Computed values

r²SCAN shifted to the HSE06 gap + SOC predicts that C12H22O4Pb in P-1 has a direct absorption edge (α = 1 μm⁻¹) of 5.37 eV, a calculated absorption onset relative to the band gap of 0.07 eV, a direct absorption edge (α = 10 μm⁻¹) of 5.54 eV, a 589 nm absorption coefficient due to k-conserving transitions of 0.00 per μm and a maximum theoretical PV efficiency for a 0.5-micrometer-thick absorber (direct absorption only) of 0.0 %. r²SCAN+U shifted to the HSE06 gap predicts that trimanganese tetraoxide in I41/a, No. 88 has a direct absorption edge (α = 1 μm⁻¹) of 2.99 eV, a calculated absorption onset relative to the band gap of 0.12 eV, a direct absorption edge (α = 10 μm⁻¹) of 3.17 eV, a 589 nm absorption coefficient due to k-conserving transitions of 0.00 per μm and a maximum theoretical PV efficiency for a 0.5-micrometer-thick absorber (direct absorption only) of 4.5 %. r²SCAN shifted to the HSE06 gap predicts that K2Au(IO3)5 in Cmc21, No. 36 has a direct absorption edge (α = 1 μm⁻¹) of 3.44 eV, a calculated absorption onset relative to the band gap of 0.10 eV, a direct absorption edge (α = 10 μm⁻¹) of 3.49 eV, a 589 nm absorption coefficient due to k-conserving transitions of 0.00 per μm and a maximum theoretical PV efficiency for a 0.5-micrometer-thick absorber (direct absorption only) of 1.5 %. r²SCAN shifted to the HSE06 gap gives YAg(SO4)2 in P21/m a direct absorption edge (α = 1 μm⁻¹) of 5.98 eV, a calculated absorption onset relative to the band gap of 0.93 eV, a direct absorption edge (α = 10 μm⁻¹) of 8.11 eV, a 589 nm absorption coefficient due to k-conserving transitions of 0.00 per μm and a maximum theoretical PV efficiency for a 0.5-micrometer-thick absorber (direct absorption only) of 0.0 %. r²SCAN shifted to the HSE06 gap gives LiPbBrF2 in Cmcm, No. 63 a direct absorption edge (α = 1 μm⁻¹) of 5.25 eV, a calculated absorption onset relative to the band gap of 0.42 eV, a direct absorption edge (α = 10 μm⁻¹) of 5.44 eV, a 589 nm absorption coefficient due to k-conserving transitions of 0.00 per μm and a maximum theoretical PV efficiency for a 0.5-micrometer-thick absorber (direct absorption only) of 0.0 %. r²SCAN shifted to the HSE06 gap predicts that KTlHg2F8 in P2/m, No. 10 has a direct absorption edge (α = 1 μm⁻¹) of 3.75 eV, a calculated absorption onset relative to the band gap of 0.42 eV, a direct absorption edge (α = 10 μm⁻¹) of 5.00 eV, a 589 nm absorption coefficient due to k-conserving transitions of 0.00 per μm and a maximum theoretical PV efficiency for a 0.5-micrometer-thick absorber (direct absorption only) of 0.4 %. r²SCAN+rVV10 shifted to the HSE06 gap predicts that C8H20N4P2S2 in P21/c has a direct absorption edge (α = 1 μm⁻¹) of 3.89 eV, a calculated absorption onset relative to the band gap of 0.05 eV, a direct absorption edge (α = 10 μm⁻¹) of 3.90 eV, a 589 nm absorption coefficient due to k-conserving transitions of 0.00 per μm and a maximum theoretical PV efficiency for a 0.5-micrometer-thick absorber (direct absorption only) of 0.1 %. r²SCAN shifted to the HSE06 gap + SOC predicts that RbTlZnBr4 in P21/m, No. 11 has a direct absorption edge (α = 1 μm⁻¹) of 4.54 eV, a calculated absorption onset relative to the band gap of 0.10 eV, a direct absorption edge (α = 10 μm⁻¹) of 4.71 eV, a 589 nm absorption coefficient due to k-conserving transitions of 0.00 per μm and a maximum theoretical PV efficiency for a 0.5-micrometer-thick absorber (direct absorption only) of 0.0 %. r²SCAN shifted to the HSE06 gap gives SrMg2N2 in P-3m1, No. 164 a direct absorption edge (α = 1 μm⁻¹) of 2.94 eV, a calculated absorption onset relative to the band gap of 0.02 eV, a direct absorption edge (α = 10 μm⁻¹) of 3.55 eV, a 589 nm absorption coefficient due to k-conserving transitions of 0.00 per μm and a maximum theoretical PV efficiency for a 0.5-micrometer-thick absorber (direct absorption only) of 5.3 %. r²SCAN shifted to the HSE06 gap predicts that Sr4CaFe2O6S2 in P-4m2, No. 115 has a direct absorption edge (α = 1 μm⁻¹) of 3.77 eV, a calculated absorption onset relative to the band gap of 0.07 eV, a direct absorption edge (α = 10 μm⁻¹) of 3.87 eV, a 589 nm absorption coefficient due to k-conserving transitions of 0.00 per μm and a maximum theoretical PV efficiency for a 0.5-micrometer-thick absorber (direct absorption only) of 0.4 %. r²SCAN+U+rVV10 shifted to the HSE06 gap gives RbCoAsCl6 in C2, No. 5 a direct absorption edge (α = 1 μm⁻¹) of 3.73 eV, a calculated absorption onset relative to the band gap of 0.00 eV, a direct absorption edge (α = 10 μm⁻¹) of 4.74 eV, a 589 nm absorption coefficient due to k-conserving transitions of 0.00 per μm and a maximum theoretical PV efficiency for a 0.5-micrometer-thick absorber (direct absorption only) of 0.4 %. r²SCAN shifted to the HSE06 gap predicts that Zn3V2TeO10 in P21/c, No. 14 has a direct absorption edge (α = 1 μm⁻¹) of 4.28 eV, a calculated absorption onset relative to the band gap of 0.01 eV, a direct absorption edge (α = 10 μm⁻¹) of 4.60 eV, a 589 nm absorption coefficient due to k-conserving transitions of 0.00 per μm and a maximum theoretical PV efficiency for a 0.5-micrometer-thick absorber (direct absorption only) of 0.0 %. r²SCAN shifted to the HSE06 gap predicts that Na2TmReN4 in Pmn21, No. 31 (remark: 4f levels left out) has a direct absorption edge (α = 1 μm⁻¹) of 3.74 eV, a calculated absorption onset relative to the band gap of 0.05 eV, a direct absorption edge (α = 10 μm⁻¹) of 3.90 eV, a 589 nm absorption coefficient due to k-conserving transitions of 0.00 per μm and a maximum theoretical PV efficiency for a 0.5-micrometer-thick absorber (direct absorption only) of 0.4 %. r²SCAN shifted to the HSE06 gap predicts that Cs(H3PO4)(H2PO4) in P21/c, No. 14 has a direct absorption edge (α = 1 μm⁻¹) of 8.53 eV, a calculated absorption onset relative to the band gap of 1.08 eV, a direct absorption edge (α = 10 μm⁻¹) of 9.31 eV, a 589 nm absorption coefficient due to k-conserving transitions of 0.00 per μm and a maximum theoretical PV efficiency for a 0.5-micrometer-thick absorber (direct absorption only) of 0.0 %. r²SCAN shifted to the HSE06 gap predicts that Rb2Sc4O7 in P-31m, No. 162 has a direct absorption edge (α = 1 μm⁻¹) of 6.27 eV, a calculated absorption onset relative to the band gap of 0.28 eV, a direct absorption edge (α = 10 μm⁻¹) of 6.52 eV, a 589 nm absorption coefficient due to k-conserving transitions of 0.00 per μm and a maximum theoretical PV efficiency for a 0.5-micrometer-thick absorber (direct absorption only) of 0.0 %. r²SCAN shifted to the HSE06 gap predicts that Pr2MoB2O9 in P-1 (remark: 4f levels left out) has a direct absorption edge (α = 1 μm⁻¹) of 4.94 eV, a calculated absorption onset relative to the band gap of 0.20 eV, a direct absorption edge (α = 10 μm⁻¹) of 5.62 eV, a 589 nm absorption coefficient due to k-conserving transitions of 0.00 per μm and a maximum theoretical PV efficiency for a 0.5-micrometer-thick absorber (direct absorption only) of 0.0 %. r²SCAN shifted to the HSE06 gap gives AgGa2O2(AsO4) in C2/c, No. 15 a direct absorption edge (α = 1 μm⁻¹) of 4.10 eV, a calculated absorption onset relative to the band gap of 0.93 eV, a direct absorption edge (α = 10 μm⁻¹) of 5.46 eV, a 589 nm absorption coefficient due to k-conserving transitions of 0.00 per μm and a maximum theoretical PV efficiency for a 0.5-micrometer-thick absorber (direct absorption only) of 0.4 %. r²SCAN+U shifted to the HSE06 gap gives CaFeF5 in P21/c a direct absorption edge (α = 1 μm⁻¹) of 5.85 eV, a calculated absorption onset relative to the band gap of 0.75 eV, a direct absorption edge (α = 10 μm⁻¹) of 6.03 eV, a 589 nm absorption coefficient due to k-conserving transitions of 0.00 per μm and a maximum theoretical PV efficiency for a 0.5-micrometer-thick absorber (direct absorption only) of 0.0 %. r²SCAN+U shifted to the HSE06 gap predicts that Rb2USCl5 in I4mm, No. 107 has a direct absorption edge (α = 1 μm⁻¹) of 3.22 eV, a calculated absorption onset relative to the band gap of 0.17 eV, a direct absorption edge (α = 10 μm⁻¹) of 3.62 eV, a 589 nm absorption coefficient due to k-conserving transitions of 0.00 per μm and a maximum theoretical PV efficiency for a 0.5-micrometer-thick absorber (direct absorption only) of 2.6 %. r²SCAN shifted to the HSE06 gap gives NaP4N7 in C2/c, No. 15 a direct absorption edge (α = 1 μm⁻¹) of 6.16 eV, a calculated absorption onset relative to the band gap of 0.42 eV, a direct absorption edge (α = 10 μm⁻¹) of 6.37 eV, a 589 nm absorption coefficient due to k-conserving transitions of 0.00 per μm and a maximum theoretical PV efficiency for a 0.5-micrometer-thick absorber (direct absorption only) of 0.0 %. r²SCAN+rVV10 shifted to the HSE06 gap predicts that C6H2O2Br4 in P21/c has a direct absorption edge (α = 1 μm⁻¹) of 4.22 eV, a calculated absorption onset relative to the band gap of 0.57 eV, a direct absorption edge (α = 10 μm⁻¹) of 4.38 eV, a 589 nm absorption coefficient due to k-conserving transitions of 0.00 per μm and a maximum theoretical PV efficiency for a 0.5-micrometer-thick absorber (direct absorption only) of 0.0 %. r²SCAN shifted to the HSE06 gap predicts that CsNaNiH6 in P312, No. 149 has a direct absorption edge (α = 1 μm⁻¹) of 5.14 eV, a calculated absorption onset relative to the band gap of 0.43 eV, a direct absorption edge (α = 10 μm⁻¹) of 5.45 eV, a 589 nm absorption coefficient due to k-conserving transitions of 0.00 per μm and a maximum theoretical PV efficiency for a 0.5-micrometer-thick absorber (direct absorption only) of 0.0 %. r²SCAN+U shifted to the HSE06 gap gives ScV(PO4)2 in C2/m, No. 12 a direct absorption edge (α = 1 μm⁻¹) of 4.89 eV, a calculated absorption onset relative to the band gap of 1.46 eV, a direct absorption edge (α = 10 μm⁻¹) of 5.28 eV, a 589 nm absorption coefficient due to k-conserving transitions of 0.00 per μm and a maximum theoretical PV efficiency for a 0.5-micrometer-thick absorber (direct absorption only) of 0.2 %. r²SCAN+U shifted to the HSE06 gap predicts that NaTl2V3F12 in R-3m, No. 166 has a direct absorption edge (α = 1 μm⁻¹) of 3.46 eV, a calculated absorption onset relative to the band gap of 0.44 eV, a direct absorption edge (α = 10 μm⁻¹) of 6.97 eV, a 589 nm absorption coefficient due to k-conserving transitions of 0.00 per μm and a maximum theoretical PV efficiency for a 0.5-micrometer-thick absorber (direct absorption only) of 1.2 %. r²SCAN+rVV10 shifted to the HSE06 gap predicts that Ba7AgGa5Se15 in P31c, No. 159 has a direct absorption edge (α = 1 μm⁻¹) of 3.09 eV, a calculated absorption onset relative to the band gap of 0.05 eV, a direct absorption edge (α = 10 μm⁻¹) of 3.54 eV, a 589 nm absorption coefficient due to k-conserving transitions of 0.00 per μm and a maximum theoretical PV efficiency for a 0.5-micrometer-thick absorber (direct absorption only) of 3.6 %. r²SCAN+rVV10 shifted to the HSE06 gap predicts that C16H14ClNO4 in P-1, No. 2 has a direct absorption edge (α = 1 μm⁻¹) of 2.90 eV, a calculated absorption onset relative to the band gap of 0.03 eV, a direct absorption edge (α = 10 μm⁻¹) of 3.47 eV, a 589 nm absorption coefficient due to k-conserving transitions of 0.00 per μm and a maximum theoretical PV efficiency for a 0.5-micrometer-thick absorber (direct absorption only) of 5.5 %. r²SCAN+rVV10 shifted to the HSE06 gap predicts that C12H14N2O4SZn in P-1 has a direct absorption edge (α = 1 μm⁻¹) of 3.46 eV, a calculated absorption onset relative to the band gap of 0.12 eV, a direct absorption edge (α = 10 μm⁻¹) of 4.36 eV, a 589 nm absorption coefficient due to k-conserving transitions of 0.00 per μm and a maximum theoretical PV efficiency for a 0.5-micrometer-thick absorber (direct absorption only) of 1.0 %. r²SCAN shifted to the HSE06 gap predicts that Pb3PoO4Br2 in Amm2, No. 38 has a direct absorption edge (α = 1 μm⁻¹) of 3.07 eV, a calculated absorption onset relative to the band gap of 0.51 eV, a direct absorption edge (α = 10 μm⁻¹) of 4.04 eV, a 589 nm absorption coefficient due to k-conserving transitions of 0.00 per μm and a maximum theoretical PV efficiency for a 0.5-micrometer-thick absorber (direct absorption only) of 3.2 %. r²SCAN shifted to the HSE06 gap predicts that Bi4B6O15 in C2/c, No. 15 has a direct absorption edge (α = 1 μm⁻¹) of 4.77 eV, a calculated absorption onset relative to the band gap of 0.15 eV, a direct absorption edge (α = 10 μm⁻¹) of 4.96 eV, a 589 nm absorption coefficient due to k-conserving transitions of 0.00 per μm and a maximum theoretical PV efficiency for a 0.5-micrometer-thick absorber (direct absorption only) of 0.0 %. r²SCAN shifted to the HSE06 gap gives LiCaGaN2 in P21/c, No. 14 a direct absorption edge (α = 1 μm⁻¹) of 3.53 eV, a calculated absorption onset relative to the band gap of 0.04 eV, a direct absorption edge (α = 10 μm⁻¹) of 4.25 eV, a 589 nm absorption coefficient due to k-conserving transitions of 0.00 per μm and a maximum theoretical PV efficiency for a 0.5-micrometer-thick absorber (direct absorption only) of 1.1 %. r²SCAN shifted to the HSE06 gap gives CuMg2(PO4)2 in P-1, No. 2 a direct absorption edge (α = 1 μm⁻¹) of 4.52 eV, a calculated absorption onset relative to the band gap of 0.33 eV, a direct absorption edge (α = 10 μm⁻¹) of 5.09 eV, a 589 nm absorption coefficient due to k-conserving transitions of 0.00 per μm and a maximum theoretical PV efficiency for a 0.5-micrometer-thick absorber (direct absorption only) of 0.0 %. r²SCAN shifted to the HSE06 gap gives Ca2WO5 in C2 a direct absorption edge (α = 1 μm⁻¹) of 5.37 eV, a calculated absorption onset relative to the band gap of 0.32 eV, a direct absorption edge (α = 10 μm⁻¹) of 5.72 eV, a 589 nm absorption coefficient due to k-conserving transitions of 0.00 per μm and a maximum theoretical PV efficiency for a 0.5-micrometer-thick absorber (direct absorption only) of 0.0 %.